DFT results

ωB97X-D3(BJ) run on gaseous SiMe(vinyl), name: methyl(vinyl)silicon finished: shortest central atom–ligand distance d(Si–C) = 1.877 Å, longest Si(center)–C(ligand) distance = 1.897 Å, angle between two Si–C bonds = 99 °
ωB97X-D3(BJ) run on gaseous SiMe2(tBu)⁻, singlet, anion of: (tert-butyl)dimethylsilicon finished: shortest central atom–ligand distance d(Si–C) = 1.950 Å, longest Si(center)–C(ligand) distance = 1.987 Å, C-Si-C bond angle (min.) = 97 °, widest C–Si–C angle = 101 °
PBE0-D3(BJ) run on gaseous SiMe3(nPr) finished: shortest centre–ligand Si–C bond length = 1.876 Å, r_max(Si–C), central atom to ligand = 1.882 Å, intrinsic atomic orbital (IAO) charge of the central Si atom = 1.19 e, q_Bader(Si), central atom = 2.84 e